Task: estimate the RPBE on rescaled r2SCAN geometries result for an additional O atom in a-TiB2 (averaged over cells, excluding ZPE) (remark: not checked against measurements; the glass itself settled at a site, which makes this unsure; a most stable site has a host atom moved to another place, and a lower one may have been missed; a learned potential made the glass).
Answer: solution energy at the most stable site (per atom, from triplet O2 gas) -3.17 eV

Q: What does PBEsol on rescaled r2SCAN geometries give for an additional O atom in a-Ti47N33O20 (averaged over cells, excluding ZPE) (remark: not checked against measurements; the glass itself settled at a site, which makes this unsure; a cell of the glass isn't fully settled; a most stable site has a host atom moved to another place, and a lower one may have been missed; a learned potential made the glass)?
A: The solution energy at the most stable site (per atom, from triplet O2 gas) is -4.74 eV.

Task: estimate the PBEsol on rescaled r2SCAN geometries result for an additional Ar atom in a-Ti37Al27C36 (in one cell, at the most stable site, with nearby atoms Ti 2.67, C 2.85, Al 2.89, Ti 2.89, Ti 3.12 Å away, without zero-point energy) (remark: not checked against measurements; the glass itself settled at a site, which makes this unsure; a most stable site has a host atom moved to another place, and a lower one may have been missed; a learned potential made the glass).
Answer: solution energy at the most stable site (per atom, from Ar gas) 3.44 eV

Task: estimate the RPBE on rescaled r2SCAN geometries result for an extra B atom in amorphous WSi2 (in one cell, at the most stable site, with nearby atoms Si 2.20, W 2.23, Si 2.37, Si 2.37, W 2.39, W 2.41, W 2.45 Å away, without zero-point energy) (remark: not checked against measurements; the glass itself settled at a site, which makes this unsure; a site's energy may be too low, if the glass itself settled; a most stable site has a host atom moved to another place, and a lower one may have been missed; a learned potential made the glass).
Answer: solution energy at the most stable site (per atom, from α-rhombohedral B) -0.26 eV

Q: What does RPBE on rescaled r2SCAN geometries give for an additional Cl atom in a-Ru80P20 (one cell, lowest-energy site, Ru neighbor distances 2.30, 2.30, 2.37, 2.37, 2.59, 2.93 Å, no zero-point correction) (remark: not checked against measurements; a learned potential made the glass)?
A: The solution energy at the most stable site (per atom, from Cl2 gas) is 2.36 eV.

Q: What does r2SCAN meta-GGA give for an additional N atom in a-W4N (averaged over cells, excluding ZPE) (remark: not checked against measurements; the glass itself settled at a site, which makes this unsure; a learned potential made the glass)?
A: The solution energy at the most stable site (per atom, from N2 gas) is -1.35 eV.

Task: estimate the PBEsol on rescaled r2SCAN geometries result for an additional O atom in a-Ti60Ni40 (one cell, lowest-energy site, Ti neighbor distances 1.99, 2.07, 2.07, 2.11, 2.14, 2.19 Å, no zero-point correction) (remark: not checked against measurements; a learned potential made the glass).
Answer: solution energy at the most stable site (per atom, from triplet O2 gas) -5.79 eV

Task: estimate the PBEsol on rescaled r2SCAN geometries result for an extra Br atom in amorphous WSi2 (in one cell, at the most stable site, with nearby atoms W 2.55, W 2.59, Si 2.86, W 2.96 Å away, without zero-point energy) (remark: not checked against measurements; a site's energy may be too low, if the glass itself settled; a most stable site has a host atom moved to another place, and a lower one may have been missed; a learned potential made the glass).
Answer: solution energy at the most stable site (per atom, from Br2 gas) 0.82 eV

Q: What does RPBE on rescaled r2SCAN geometries give for an additional Ar atom in a-Ru50Ta50 (in one cell, at the most stable site, with nearby atoms Ta 2.55, Ru 2.63, Ta 2.64, Ta 2.76, Ru 2.89, Ta 2.90, Ta 3.24 Å away, without zero-point energy) (remark: not checked against measurements; a most stable site has a host atom moved to another place, and a lower one may have been missed; a learned potential made the glass)?
A: The solution energy at the most stable site (per atom, from Ar gas) is 6.54 eV.

Q: What does RPBE on rescaled r2SCAN geometries give for an additional C atom in a-W2C (single-cell result, most stable binding site, local environment W 2.05, 2.06, 2.08, 2.08, 2.10 Å, without zero-point energy) (remark: not checked against measurements; a learned potential made the glass)?
A: The solution energy at the most stable site (per atom, from diamond) is -0.28 eV.

Q: What does PBEsol on rescaled r2SCAN geometries give for an additional O atom in a-Ni60Nb40 (one cell, lowest-energy site, Nb neighbor distances 2.14, 2.18, 2.25, 2.26, 2.26, 2.72 Å, no zero-point correction) (remark: not checked against measurements; a most stable site has a host atom moved to another place, and a lower one may have been missed; a learned potential made the glass)?
A: The solution energy at the most stable site (per atom, from triplet O2 gas) is -3.81 eV.

Task: estimate the r2SCAN meta-GGA result for an extra Cl atom in amorphous TiN (in one cell, at the most stable site, with nearby atoms Ti 2.37, Ti 2.46, Ti 2.53, Ti 2.61, N 2.67, Ti 2.77 Å away, without zero-point energy) (remark: not checked against measurements; the glass itself settled at a site, which makes this unsure; a most stable site has a host atom moved to another place, and a lower one may have been missed; a learned potential made the glass).
Answer: solution energy at the most stable site (per atom, from Cl2 gas) -1.65 eV

Task: estimate the r2SCAN meta-GGA result for an additional Cl atom in a-Ir45Ta55 (single-cell result, most stable binding site, local environment Ta 2.41, 2.43, 2.44, 2.55, 2.67 Å, without zero-point energy) (remark: not checked against measurements; a site's energy may be too low, if the glass itself settled; a most stable site has a host atom moved to another place, and a lower one may have been missed; a learned potential made the glass).
Answer: solution energy at the most stable site (per atom, from Cl2 gas) 0.82 eV

Task: estimate the PBEsol on rescaled r2SCAN geometries result for an additional S atom in a-MoN (in one cell, at the most stable site, with nearby atoms Mo 2.39, Mo 2.44, Mo 2.52, Mo 2.54, Mo 2.60, N 2.73, Mo 2.77, Mo 2.90 Å away, without zero-point energy) (remark: not checked against measurements; a most stable site has a host atom moved to another place, and a lower one may have been missed; a learned potential made the glass).
Answer: solution energy at the most stable site (per atom, from triplet S2 gas) -1.26 eV

Q: What does PBEsol on rescaled r2SCAN geometries give for an additional Cl atom in a-Al60Ti40 (averaged over cells, excluding ZPE) (remark: not checked against measurements; a site's energy may be too low, if the glass itself settled; a most stable site has a host atom moved to another place, and a lower one may have been missed; the glass itself settled at a site, which makes this unsure; a learned potential made the glass)?
A: The solution energy at the most stable site (per atom, from Cl2 gas) is -0.91 eV.

Q: What does PBEsol on rescaled r2SCAN geometries give for an additional O atom in a-Ta50N32O18 (one simulation cell, energetically preferred site, four Ta atoms at 2.05, 2.12, 2.14 and 2.21 Å, ZPE neglected) (remark: not checked against measurements; a most stable site has a host atom moved to another place, and a lower one may have been missed; a learned potential made the glass)?
A: The solution energy at the most stable site (per atom, from triplet O2 gas) is -4.02 eV.

Q: What does r2SCAN meta-GGA give for an additional N atom in a-W36Si14N50 (in one cell, at the most stable site, with nearby atoms Si 1.77, W 2.09, W 2.29, W 2.32 Å away, without zero-point energy) (remark: not checked against measurements; a learned potential made the glass)?
A: The solution energy at the most stable site (per atom, from N2 gas) is -1.98 eV.

Task: estimate the r2SCAN meta-GGA result for an extra H atom in amorphous Cu60Zr40 (in one cell, at the most stable site, with nearby atoms Zr 2.07, Zr 2.12, Zr 2.12, Zr 2.14 Å away, without zero-point energy) (remark: this method missed its lab check on diffusion barriers; a learned potential made the glass).
Answer: solution energy at the most stable site (per atom, from H2 gas) -0.91 eV

Q: What does r2SCAN meta-GGA give for an additional C atom in a-Ru80P20 (averaged over cells, excluding ZPE) (remark: not checked against measurements; a learned potential made the glass)?
A: The solution energy at the most stable site (per atom, from diamond) is 0.53 eV.

Task: estimate the RPBE on rescaled r2SCAN geometries result for an extra S atom in amorphous Ti42Si8N50 (in one cell, at the most stable site, with nearby atoms Ti 2.37, Ti 2.48, Ti 2.53, Ti 2.57 Å away, without zero-point energy) (remark: not checked against measurements; a site's energy may be too low, if the glass itself settled; a most stable site has a host atom moved to another place, and a lower one may have been missed; a learned potential made the glass).
Answer: solution energy at the most stable site (per atom, from triplet S2 gas) -2.27 eV

Q: What does GGA-PBEsol give for an additional O atom in a-VN (begun with parallel moments, mean over cells, without zero-point energy) (remark: not checked against measurements; a most stable site has a host atom moved to another place, and a lower one may have been missed; the glass itself settled at a site, which makes this unsure; the magnetic state may change with the impurity at a site; a learned potential made the glass)?
A: The solution energy at the most stable site (per atom, from triplet O2 gas) is -3.34 eV.